First-principles data

r2SCAN on HSE06 geometries run on tetragonal TiSrO3, Ti-site Hg, charge -1, spin 1/2, about C1 symmetry, nucleus: Sr with 11 O at 2.54 to 2.91 Å, 3.41 Å from the atom with the most spin, mean of 2 alike (remark: this charge is never the stable one; some of the distortion may be the host's own; the isotropic part lacks core polarization) finished: a_iso(⁸⁷Sr) = 1.73 MHz, ⁸⁷Sr anisotropic hyperfine coupling b (A∥ = a + 2b) = 0.01 MHz
r2SCAN on HSE06 geometries run on hexagonal La2O3 (P-3m1), La-site Sr adjacent to O-site N, charge +3, spin 1/2, on the O site with 4 La at a mean 2.39 Å, about C1 symmetry, nucleus: Sr with 7 O at 2.42 to 2.86 Å and 1 N at 2.66 Å, part of the defect, 2.66 Å from the atom with the most spin (remark: the isotropic part lacks core polarization) finished: a_iso(⁸⁷Sr) = -4.33 MHz, ⁸⁷Sr anisotropic hyperfine coupling b (A∥ = a + 2b) = -0.45 MHz